Calculated properties

HSE06 run on YBiO₄ [I4₁/amd, tetragonal] finished: calculated bandgap energy = 2.68 eV
r2SCAN run on Ir₂PdNi [R3̄m, rhombohedral] finished: calculated bandgap energy = 0.00 eV